First-principles data

- an O vacancy with added 2 H near the interface of amorphous HfO2 on amorphous SiO2, 0.3 Å into the amorphous HfO2 from interface 1: TASK (remark: one site in one model; a metastable level in HSE06; the passivant doesn't stay bonded at the defect; a nearby site is lower; a lower state of another sort isn't counted; an unsure charge correction; the same calculation in HSE06 missed its lab check) Fermi level above the amorphous HfO2 VBM at which charge states +4 and +3 have equal formation energy 3.88 eV
- near-interfacial H_i defect in an a-HfO2/a-Al2O3 stack, depth of 4.5 Å in amorphous HfO2 from interface 2, 1 O neighbor(s) in charge state +1, 2 Hf neighbor(s) in charge state -1: TASK (remark: one site in one model; not converged with the cell's size; the same calculation in HSE06 missed its lab check) Fermi level above the amorphous HfO2 VBM at which charge states +1 and -1 have equal formation energy 2.78 eV